Computed values

Compound & Symmetry & Functional & Remark & Result & measured \\
\hline
Rb2HgCdBr6 & #225 & r2SCAN+rVV10 & - & hole effective mass in the heaviest direction 0.59 m0; vertical energy spacing from the valence band edge to the next band below 0.00 eV; smallest vertical gap to the next band up among states near the conduction band edge 4.41 eV; minimum splitting between the top two valence bands near the VBM 0.00 eV; splitting between the spin-up and spin-down conduction band minima 0.00 eV; absolute VBM offset between spin channels 0.00 eV & - \\
WMoTe3Se & #6 & a calculation of effective masses (r2SCAN on HSE06's structure, without spin-orbit coupling) & or more & hole effective mass in the heaviest direction 50 m0 & - \\
Li10Hf2MoN8 & #11 & r²SCAN & or more & hole effective mass in the heaviest direction 50 m0 & - \\
CsSnI2Cl & #26 & r2SCAN+rVV10 & - & hole effective mass in the heaviest direction 0.27 m0; vertical energy spacing from the valence band edge to the next band below 1.25 eV; smallest vertical gap to the next band up among states near the conduction band edge 0.37 eV; minimum splitting between the top two valence bands near the VBM 1.11 eV; splitting between the spin-up and spin-down conduction band minima 0.00 eV; absolute VBM offset between spin channels 0.00 eV & - \\
Ca2ThP2Br2 & #166 & r2SCAN+rVV10 & or more & hole effective mass in the heaviest direction 50 m0 & - \\
AgCrTiS4 & #10 & r2SCAN+rVV10 & - & hole effective mass in the heaviest direction 0.78 m0; vertical energy spacing from the valence band edge to the next band below 0.18 eV; smallest vertical gap to the next band up among states near the conduction band edge 0.05 eV; minimum splitting between the top two valence bands near the VBM 0.10 eV & - \\
Li2Ba3CuAs3 & #187 & PBE & - & hole effective mass in the heaviest direction 4.84 m0; m*_DOS,h 0.88 m0; vertical energy spacing from the valence band edge to the next band below 0.00 eV; minimum splitting between the top two valence bands near the VBM 0.00 eV; electron vs. hole anisotropy contrast 8.6; mean effective mass m* of the heavier charge carrier 0.41 m0 & - \\
GeIBr & #216 & r2SCAN+rVV10 & - & hole effective mass in the heaviest direction 2.127 m0; vertical energy spacing from the valence band edge to the next band below 0.29 eV; limited electron density-of-states effective mass 1.98 m0 & - \\
Cr(SH)S & #160 & r2SCAN+rVV10 & - & hole effective mass in the heaviest direction 17.99 m0; vertical energy spacing from the valence band edge to the next band below 0.10 eV; smallest vertical gap to the next band up among states near the conduction band edge 0.59 eV; minimum splitting between the top two valence bands near the VBM 0.00 eV & - \\
HgBr2 & #164 & r2SCAN+rVV10 & - & hole effective mass in the heaviest direction 2.23 m0; vertical energy spacing from the valence band edge to the next band below 0.00 eV; smallest vertical gap to the next band up among states near the conduction band edge 3.53 eV; minimum splitting between the top two valence bands near the VBM 0.00 eV; electron effective mass averaged in the layer plane 0.27 m0 & - \\
Mn3SeS2 & P63/mmc & r2SCAN+rVV10 & - & hole effective mass in the heaviest direction 0.71 m0; vertical energy spacing from the valence band edge to the next band below 0.00 eV; smallest vertical gap to the next band up among states near the conduction band edge 0.00 eV; minimum splitting between the top two valence bands near the VBM 0.00 eV & - \\
TlBO3 & #167 & r²SCAN & - & hole effective mass in the heaviest direction 2.36 m0; vertical energy spacing from the valence band edge to the next band below 0.78 eV; smallest vertical gap to the next band up among states near the conduction band edge 3.28 eV; minimum splitting between the top two valence bands near the VBM 0.46 eV; splitting between the spin-up and spin-down conduction band minima 0.00 eV; absolute VBM offset between spin channels 0.00 eV & - \\
ordered In1.5Al0.5O3 & #146 & r²SCAN & - & hole effective mass in the heaviest direction 3.82 m0; vertical energy spacing from the valence band edge to the next band below 0.25 eV; smallest vertical gap to the next band up among states near the conduction band edge 3.41 eV; minimum splitting between the top two valence bands near the VBM 0.01 eV & - \\
wolframite-type GaTaO4 & P2/c & r²SCAN & - & hole effective mass in the heaviest direction 4.62 m0; vertical energy spacing from the valence band edge to the next band below 0.30 eV; smallest vertical gap to the next band up among states near the conduction band edge 0.02 eV; minimum splitting between the top two valence bands near the VBM 0.00 eV; splitting between the spin-up and spin-down conduction band minima 0.00 eV; absolute VBM offset between spin channels 0.00 eV & - \\
LiPbO(OH) & #129 & r²SCAN & - & hole effective mass in the heaviest direction 45.34 m0; vertical energy spacing from the valence band edge to the next band below 0.36 eV; smallest vertical gap to the next band up among states near the conduction band edge 0.10 eV; minimum splitting between the top two valence bands near the VBM 0.04 eV; average in-plane hole effective mass (r2SCAN) 0.49 m0 & - \\
Li5ReO6 & #151 & r²SCAN & - & hole effective mass in the heaviest direction 7.64 m0; vertical energy spacing from the valence band edge to the next band below 0.13 eV; smallest vertical gap to the next band up among states near the conduction band edge 0.07 eV; minimum splitting between the top two valence bands near the VBM 0.01 eV; splitting between the spin-up and spin-down conduction band minima 0.00 eV; absolute VBM offset between spin channels 0.00 eV & - \\
NaCrTe2 & #164 & r²SCAN & or more & hole effective mass in the heaviest direction 50 m0 & - \\
KHfTiN3 & #107 & r²SCAN & - & hole effective mass in the heaviest direction 1.00 m0; m*_DOS,h 1.40 m0; vertical energy spacing from the valence band edge to the next band below 0.00 eV; minimum splitting between the top two valence bands near the VBM 0.00 eV & - \\
Ga5Te6Cl3 & Pm & r2SCAN+rVV10 & or more & hole effective mass in the heaviest direction 50 m0 & - \\
LuAlGeO5 & #55 & r²SCAN & - & hole effective mass in the heaviest direction 31.41 m0; vertical energy spacing from the valence band edge to the next band below 0.08 eV; smallest vertical gap to the next band up among states near the conduction band edge 0.89 eV; minimum splitting between the top two valence bands near the VBM 0.00 eV; splitting between the spin-up and spin-down conduction band minima 0.00 eV; absolute VBM offset between spin channels 0.00 eV & - \\
Sb2Se2S & #166 & r2SCAN+rVV10 & - & hole effective mass in the heaviest direction 0.23 m0; vertical energy spacing from the valence band edge to the next band below 2.00 eV; smallest vertical gap to the next band up among states near the conduction band edge 0.80 eV; minimum splitting between the top two valence bands near the VBM 1.72 eV; mean in-plane effective mass of holes mh* 0.23 m0 & - \\
Tl2BaW2O8 & #166 & r²SCAN & - & hole effective mass in the heaviest direction 2.54 m0; vertical energy spacing from the valence band edge to the next band below 0.77 eV; smallest vertical gap to the next band up among states near the conduction band edge 0.23 eV; minimum splitting between the top two valence bands near the VBM 0.51 eV & - \\
Sn2SeI2 & #166 & r²SCAN & - & hole effective mass in the heaviest direction 0.43 m0; vertical energy spacing from the valence band edge to the next band below 1.87 eV; smallest vertical gap to the next band up among states near the conduction band edge 0.71 eV; minimum splitting between the top two valence bands near the VBM 1.62 eV; average in-plane hole effective mass (r2SCAN) 0.22 m0 & - \\
Tl2MgZrS4 & #15 & r²SCAN & - & hole effective mass in the heaviest direction 0.85 m0; vertical energy spacing from the valence band edge to the next band below 0.99 eV; smallest vertical gap to the next band up among states near the conduction band edge 0.00 eV; minimum splitting between the top two valence bands near the VBM 0.88 eV; mean effective mass m* of the heavier charge carrier 0.91 m0 & - \\
SiN & #61 & r²SCAN & - & hole effective mass in the heaviest direction 0.90 m0; vertical energy spacing from the valence band edge to the next band below 1.01 eV; smallest vertical gap to the next band up among states near the conduction band edge 0.14 eV; minimum splitting between the top two valence bands near the VBM 0.94 eV; splitting between the spin-up and spin-down conduction band minima 0.00 eV; absolute VBM offset between spin channels 0.00 eV & - \\
AgI & #63 & r²SCAN & - & hole effective mass in the heaviest direction 2.63 m0; m*_DOS,h 0.71 m0; vertical energy spacing from the valence band edge to the next band below 0.49 eV; minimum splitting between the top two valence bands near the VBM 0.36 eV & - \\
alpha-As2Te3 & C2/m & r²SCAN & - & hole effective mass in the heaviest direction 1.37 m0; vertical energy spacing from the valence band edge to the next band below 0.42 eV; smallest vertical gap to the next band up among states near the conduction band edge 0.15 eV; minimum splitting between the top two valence bands near the VBM 0.14 eV; r2SCAN conduction-band Nv*K* 5.0 & hole mass = 0.5 m_e \\
Tl2WO4 & #164 & r²SCAN & - & hole effective mass in the heaviest direction 3.12 m0; vertical energy spacing from the valence band edge to the next band below 0.84 eV; smallest vertical gap to the next band up among states near the conduction band edge 0.20 eV; minimum splitting between the top two valence bands near the VBM 0.41 eV; splitting between the spin-up and spin-down conduction band minima 0.00 eV; absolute VBM offset between spin channels 0.00 eV & - \\
InGaTeO6 & #149 & r²SCAN & - & hole effective mass in the heaviest direction 25.779 m0; vertical energy spacing from the valence band edge to the next band below 0.35 eV & - \\
PbV2O6 & #160 & r²SCAN & - & hole effective mass in the heaviest direction 3.03 m0; vertical energy spacing from the valence band edge to the next band below 0.71 eV; smallest vertical gap to the next band up among states near the conduction band edge 0.09 eV; minimum splitting between the top two valence bands near the VBM 0.14 eV; conduction-band complexity factor 5.1 & - \\
Pb2P2Se6 & #148 & r2SCAN+rVV10 & - & hole effective mass in the heaviest direction 0.76 m0; vertical energy spacing from the valence band edge to the next band below 0.44 eV; smallest vertical gap to the next band up among states near the conduction band edge 0.80 eV; minimum splitting between the top two valence bands near the VBM 0.26 eV & - \\
LaI3 & #63 & r2SCAN+rVV10 & - & hole effective mass in the heaviest direction 1.90 m0; vertical energy spacing from the valence band edge to the next band below 0.43 eV; smallest vertical gap to the next band up among states near the conduction band edge 0.17 eV; minimum splitting between the top two valence bands near the VBM 0.33 eV; splitting between the spin-up and spin-down conduction band minima 0.00 eV; absolute VBM offset between spin channels 0.00 eV & - \\